Crystal, Case, Theory, Remark, Result
HCHO* → HCO* + H* on the Al-terminated Ni2Al3(10-11) surface, -, harmonic transition-state theory on optB88-vdW//rev-vdW-DF2, "the same calculation in rev-vdW-DF2 missed its lab check on barriers; the barrier may be too low, as DFT didn't follow the whole path", "lg(k_fwd/s⁻¹) at 200 °C 5.4; lg(k_fwd/s⁻¹) at 300 °C 6.8; lg(k_fwd/s⁻¹) at 400 °C 7.7; common logarithm of the rate constant of the back reaction in s⁻¹ per site, at 300 °C and unit coverages 2.9; base-10 logarithm of the reactive sticking coefficient at 300 °C 0.0"
ALD surface step BH3* + F* → BH2* + HF* on Rh(111) with 11.9 nm⁻² of preadsorbed F, A = 1.01 nm², harmonic transition-state theory on rev-vdW-DF2, "this method missed its lab check on clean surfaces' barriers; only an estimate, as no saddle converged", "lg(kf/s⁻¹) at 200 °C, site-normalised, unit coverages 9.1; lg(kf/s⁻¹) at 300 °C, site-normalised, unit coverages 9.8; lg(kf/s⁻¹) at 400 °C, site-normalised, unit coverages 10.4"
reaction CCHCHCHC* → CHCHC* + CHC* on Al-terminated D0₂₃-ZrAl3(110), -, harmonic transition-state theory on optB88-vdW//rev-vdW-DF2, the same calculation in rev-vdW-DF2 missed its lab check on barriers, "lg(k_fwd/s⁻¹) at 200 °C 0.4; lg(k_fwd/s⁻¹) at 300 °C 2.6; lg(k_fwd/s⁻¹) at 400 °C 4.1; common logarithm of the rate constant of the back reaction in s⁻¹ per site, at 300 °C and unit coverages 5.2"
dissociation of adsorbed PtF5 into adsorbed PtF4 and F on Pt(111), -, harmonic transition-state theory on RPBE//rev-vdW-DF2, -, "lg(k_fwd/s⁻¹) at 200 °C 6.8; lg(k_fwd/s⁻¹) at 300 °C 7.9; lg(k_fwd/s⁻¹) at 400 °C 8.7; common logarithm of the rate constant of the back reaction in s⁻¹ per site, at 300 °C and unit coverages 3.5"
the reaction SiH2(CH3)2* → SiH(CH3)2* + H* on Co(0001), -, harmonic transition-state theory on RPBE//rev-vdW-DF2, "it probably has a faster way to split; no saddle was found on the path; further bonds break past the saddle; the reactant is unbound in this method, so this means little", lg(k_fwd/s⁻¹) at 200 °C 13.0; lg(k_fwd/s⁻¹) at 300 °C 13.1; lg(k_fwd/s⁻¹) at 400 °C 13.1
reaction Ru(acac)2(CO)2* → Ru(acac)2(CO)* + CO* on Ru(10-15) precovered with 4.1 CH3 per nm², "1.69 nm² cell, acac: acetylacetonate", harmonic transition-state theory on r2SCAN+rVV10//rev-vdW-DF2, "the same calculation in rev-vdW-DF2 missed its lab check on clean surfaces' barriers; may be too fast, as any rise to the separated fragments isn't counted", lg(k_fwd/s⁻¹) at 200 °C 10.1; lg(k_fwd/s⁻¹) at 300 °C 10.6; lg(k_fwd/s⁻¹) at 400 °C 11.0
reaction Ni(CH2CHCH2)(Cp)* → Ni(Cp)* + CH2CHCH2* on Al/Ni-terminated NiAl(110) precovered with 4.3 C2H5 per nm², A = 0.94 nm², harmonic transition-state theory on optB88-vdW//rev-vdW-DF2, "the same calculation in rev-vdW-DF2 missed its lab check on clean surfaces' barriers; the layer rearranges into a higher form than its reference, and a lower one may exist; DFT didn't follow the whole path; may be too fast, as any rise to the separated fragments isn't counted", "lg(k_fwd/s⁻¹) at 200 °C -7.1; lg(k_fwd/s⁻¹) at 300 °C -3.7; lg(k_fwd/s⁻¹) at 400 °C -1.3; log10(sr) at 300 °C, with sr the reactive sticking coefficient without blocking by the layer -17.0"
reaction Si3H8* → SiH3SiHSiH3* + H* on Si-terminated IrSi(011) (axes b < a < c) precovered with 4.4 PF3 per nm², A = 1.57 nm², harmonic transition-state theory on r2SCAN+rVV10//rev-vdW-DF2, the same calculation in rev-vdW-DF2 missed its lab check on clean surfaces' barriers, "lg(k_fwd/s⁻¹) at 200 °C 0.3; lg(k_fwd/s⁻¹) at 300 °C 1.9; lg(k_fwd/s⁻¹) at 400 °C 3.1; log10(sr) at 300 °C, with sr the reactive sticking coefficient without blocking by the layer -11.4"
reaction AlCpI* → AlI* + (Cp)* on Al/Co-terminated CoAl(110), -, harmonic transition-state theory on RPBE//rev-vdW-DF2, "an adsorbate's ring lies on the surface, and has nearly left its metal; may include the slab's own magnetism; the program warned about an electronic state", lg(k_fwd/s⁻¹) at 200 °C 9.2; lg(k_fwd/s⁻¹) at 300 °C 10.0; lg(k_fwd/s⁻¹) at 400 °C 10.5
reaction Ni(dmap)* → Ni* + dmap* on Ni/Si-terminated NiSi(010) (axes b < a < c), dmap: 1-dimethylamino-2-propoxide, harmonic transition-state theory on r2SCAN+rVV10//rev-vdW-DF2, the same calculation in rev-vdW-DF2 missed its lab check on barriers, "lg(k_fwd/s⁻¹) at 200 °C 4.6; lg(k_fwd/s⁻¹) at 300 °C 6.0; lg(k_fwd/s⁻¹) at 400 °C 7.0; common logarithm of the rate constant of the back reaction in s⁻¹ per site, at 300 °C and unit coverages 8.1"
decomposition of Ti(CH3)Cl3* into TiCl3* + CH3* on the Si-terminated (021) facet of TiSi2 in the C49 structure (cell axes a < c < b), -, harmonic transition-state theory on r2SCAN+rVV10//rev-vdW-DF2, "the same calculation in rev-vdW-DF2 missed its lab check on barriers; an adsorbed state has a lower form, perhaps behind a barrier; DFT didn't follow the whole path", lg(k_fwd/s⁻¹) at 200 °C 7.3; lg(k_fwd/s⁻¹) at 300 °C 8.1; lg(k_fwd/s⁻¹) at 400 °C 8.6
the reaction Ir(acac)(CO)2* → Ir(CH3C(O)CHC(CH2)O)(CO)2* + H* on Ir(100), acac: acetylacetonate, harmonic transition-state theory on optB88-vdW//rev-vdW-DF2, the same calculation in rev-vdW-DF2 missed its lab check on barriers; it probably has a faster way to split, "lg(k_fwd/s⁻¹) at 200 °C 6.6; lg(k_fwd/s⁻¹) at 300 °C 7.7; lg(k_fwd/s⁻¹) at 400 °C 8.5; common logarithm of the rate constant of the back reaction in s⁻¹ per site, at 300 °C and unit coverages 0.3; base-10 logarithm of the reactive sticking coefficient at 300 °C 0.0"
dissociation of SiH2I2* into SiH2I* and I* on the Si-terminated (112) surface of tetragonal WSi2 precovered with 5.6 I atoms/nm², A = 1.24 nm², harmonic transition-state theory on r2SCAN+rVV10//rev-vdW-DF2, "the same calculation in rev-vdW-DF2 missed its lab check on clean surfaces' barriers; the surface itself rearranges; the layer has a lower arrangement that the search missed; the layer rearranges into a higher form than its reference, and a lower one may exist; may include a further rebuilding of the surface", lg(k_fwd/s⁻¹) at 200 °C -5.7; lg(k_fwd/s⁻¹) at 300 °C -2.6; lg(k_fwd/s⁻¹) at 400 °C -0.4
dissociation of adsorbed Al(CH3)I into adsorbed Al(CH3) and I on Cu(111), -, harmonic transition-state theory on RPBE//rev-vdW-DF2, a bond is so stretched that an adsorbate may be little more than its pieces, lg(k_fwd/s⁻¹) at 200 °C 11.6; lg(k_fwd/s⁻¹) at 300 °C 11.7; lg(k_fwd/s⁻¹) at 400 °C 11.8
surface reaction SiH2I2_ads → SiH2I_ads + I_ads on tetragonal MoSi2(110) terminated by both Mo and Si atoms, -, harmonic transition-state theory on RPBE//rev-vdW-DF2, it probably has a faster way to split; further bonds break past the saddle, "lg(k_fwd/s⁻¹) at 200 °C 10.6; lg(k_fwd/s⁻¹) at 300 °C 10.9; lg(k_fwd/s⁻¹) at 400 °C 11.1; common logarithm of the rate constant of the back reaction in s⁻¹ per site, at 300 °C and unit coverages 9.1; base-10 logarithm of the reactive sticking coefficient at 300 °C 0.0"
(CH3)3CNH2* → (CH3)3CNH* + H* on Mo(110) precovered with 2.7 CH2CHCH2/nm², A = 1.12 nm², harmonic transition-state theory on rev-vdW-DF2, "this method missed its lab check on clean surfaces' barriers; the barrier may be too high, as the path starts above the reactants' lowest state; may be too fast, as any rise to the separated fragments isn't counted", lg(k_fwd/s⁻¹) at 200 °C 5.5; lg(k_fwd/s⁻¹) at 300 °C 6.8; lg(k_fwd/s⁻¹) at 400 °C 7.7
the reaction SiH3SiH2* → SiH3* + SiH2* on Ru/Si-terminated CsCl-type RuSi(110) precovered with 8.2 Si per nm², 0.97 nm² cell, harmonic transition-state theory on RPBE//rev-vdW-DF2, the surface itself rearranges; an adsorbed state may be short-lived, lg(k_fwd/s⁻¹) at 200 °C 5.0; lg(k_fwd/s⁻¹) at 300 °C 6.1; lg(k_fwd/s⁻¹) at 400 °C 6.8
surface reaction AlCl3* → AlCl2* + Cl* on aluminum-terminated Al3Ti(110) precovered with 3.6 N(CH3)2/nm², A = 1.4 nm², harmonic transition-state theory on r2SCAN+rVV10//rev-vdW-DF2, "the same calculation in rev-vdW-DF2 missed its lab check on clean surfaces' barriers; the barrier may be too high, as the path starts above the reactants' lowest state; may be too fast, as any rise to the separated fragments isn't counted", "lg(k_fwd/s⁻¹) at 200 °C -2.1; lg(k_fwd/s⁻¹) at 300 °C 0.6; lg(k_fwd/s⁻¹) at 400 °C 2.5; log10(sr) at 300 °C, with sr the reactive sticking coefficient without blocking by the layer -0.5"
CF2C(O)CC(CF3)O* dissociating to CF3C(O)CC(CF)O* + F* on Al/Cu-terminated θ-CuAl2(101), -, harmonic transition-state theory on RPBE//rev-vdW-DF2, the surface itself rearranges, "lg(k_fwd/s⁻¹) at 200 °C 6.8; lg(k_fwd/s⁻¹) at 300 °C 7.9; lg(k_fwd/s⁻¹) at 400 °C 8.6; common logarithm of the rate constant of the back reaction in s⁻¹ per site, at 300 °C and unit coverages -3.5"
reaction Si2H6* → 2 SiH3* on Ni-terminated δ-Ni2Si(100) (axes b < a < c) precovered with 2.9 CH2CHCH2 per nm², A = 1.05 nm², harmonic transition-state theory on rev-vdW-DF2, "this method missed its lab check on clean surfaces' barriers; the layer rearranges into a higher form than its reference, and a lower one may exist; it may split as it lands; only an estimate, as no saddle converged", lg(k_fwd/s⁻¹) at 200 °C 5.7; lg(k_fwd/s⁻¹) at 300 °C 7.0; lg(k_fwd/s⁻¹) at 400 °C 8.0
reaction Ru(cyclo[C(CH2CH2)CHCHCHCH])(EtCp)* → Ru(EtCp)* + cyclo[C(CH2CH2)CHCHCHCH]* on Al/Ru-terminated RuAl(110), -, harmonic transition-state theory on RPBE//rev-vdW-DF2, "an adsorbate's ring lies on the surface, and has nearly left its metal", lg(k_fwd/s⁻¹) at 200 °C 6.9; lg(k_fwd/s⁻¹) at 300 °C 8.1; lg(k_fwd/s⁻¹) at 400 °C 8.9
the reaction SiH3N(CH3)2* → SiH2N(CH3)2* + H* on Si-terminated Mo3Si(110) precovered with 8.9 Cl per nm², 1.35 nm² cell, harmonic transition-state theory on optB88-vdW//rev-vdW-DF2, "the same calculation in rev-vdW-DF2 missed its lab check on clean surfaces' barriers; the layer rearranges into a higher form than its reference, and a lower one may exist; may be too fast, as any rise to the separated fragments isn't counted", "lg(k_fwd/s⁻¹) at 200 °C -8.2; lg(k_fwd/s⁻¹) at 300 °C -4.8; lg(k_fwd/s⁻¹) at 400 °C -2.5; log10(sr) at 300 °C, with sr the reactive sticking coefficient without blocking by the layer -16.7"
the reaction SiI3N(C(CH3)(NCH3))(CH3)* → SiI2N(C(CH3)(NCH3))(CH3)* + I* on Co/Si-terminated CoSi2(110), -, harmonic transition-state theory on optB88-vdW//rev-vdW-DF2, "the same calculation in rev-vdW-DF2 missed its lab check on barriers; a lower, chelated state may have been missed; the saddle has no imaginary mode on a rigid slab; DFT didn't follow the whole path", lg(k_fwd/s⁻¹) at 200 °C 12.0; lg(k_fwd/s⁻¹) at 300 °C 12.0; lg(k_fwd/s⁻¹) at 400 °C 12.1
elementary step MoO2(HBr)(NH2)Br* → MoO2(NH2)Br* + HBr* on the Mo/N termination of β-Mo2N(001), -, harmonic transition-state theory on optB88-vdW//rev-vdW-DF2, the same calculation in rev-vdW-DF2 missed its lab check on barriers; the program warned about an electronic state; no saddle was found on the path, "lg(k_fwd/s⁻¹) at 200 °C 10.8; lg(k_fwd/s⁻¹) at 300 °C 11.5; lg(k_fwd/s⁻¹) at 400 °C 12.0; common logarithm of the rate constant of the back reaction in s⁻¹ per site, at 300 °C and unit coverages 10.0"
Si2Cl6* → SiCl2SiCl3* + Cl* on Co-precovered Co/Si-terminated CoSi(100) (20.5 Co/nm²), A = 1.17 nm², harmonic transition-state theory on r2SCAN+rVV10//rev-vdW-DF2, "the same calculation in rev-vdW-DF2 missed its lab check on clean surfaces' barriers; the energy of spin polarization is rev-vdW-DF2's; it may split as it lands; the slab's lower magnetic state isn't used; may be too fast, as any rise to the separated fragments isn't counted; further bonds break past the saddle", lg(k_fwd/s⁻¹) at 200 °C 11.1; lg(k_fwd/s⁻¹) at 300 °C 11.3; lg(k_fwd/s⁻¹) at 400 °C 11.5
reaction PtCl2(CO)2* + H* → PtCl(CO)2* + HCl* on Si-terminated PtSi(011) (axes b < a < c) precovered with 2.5 H per nm², A = 1.58 nm², harmonic transition-state theory on RPBE//rev-vdW-DF2, "a pose with a barely broken bond is lower; an adsorbed state may be short-lived; it may split as it lands; the barrier may be too high, as the path starts above the reactants' lowest state; may be too fast, as any rise to the separated fragments isn't counted", "lg(kf/s⁻¹) at 200 °C, site-normalised, unit coverages 2.3; lg(kf/s⁻¹) at 300 °C, site-normalised, unit coverages 4.2; lg(kf/s⁻¹) at 400 °C, site-normalised, unit coverages 5.5"
the reaction cyclo[CCHCHCHCH]* → cyclo[CCCHCHCH]* + H* on Si/Ti-terminated Ti5Si3(0001), -, harmonic transition-state theory on RPBE//rev-vdW-DF2, the program warned about an electronic state, "lg(k_fwd/s⁻¹) at 200 °C 10.1; lg(k_fwd/s⁻¹) at 300 °C 10.6; lg(k_fwd/s⁻¹) at 400 °C 10.9; common logarithm of the rate constant of the back reaction in s⁻¹ per site, at 300 °C and unit coverages -2.7"
the reaction Cu(C2H5)* + H* → Cu* + C2H6* on Al/Cu-terminated η2-CuAl(001) (axes b < c < a), -, harmonic transition-state theory on rev-vdW-DF2, this method missed its lab check on barriers; a lower minimum lies just before the saddle, "lg(kf/s⁻¹) at 200 °C, site-normalised, unit coverages 2.0; lg(kf/s⁻¹) at 300 °C, site-normalised, unit coverages 4.0; lg(kf/s⁻¹) at 400 °C, site-normalised, unit coverages 5.4"
surface reaction Hf(NH)F(ads) → Hf(HF)N(ads) on HfN(100) with Hf/N termination, -, harmonic transition-state theory on optB88-vdW//rev-vdW-DF2, "the same calculation in rev-vdW-DF2 missed its lab check on barriers; probably too high; no saddle, and the path may rise further; a reactant or product has no intact minimum", lg(k_fwd/s⁻¹) at 200 °C -18.5; lg(k_fwd/s⁻¹) at 300 °C -12.8; lg(k_fwd/s⁻¹) at 400 °C -8.7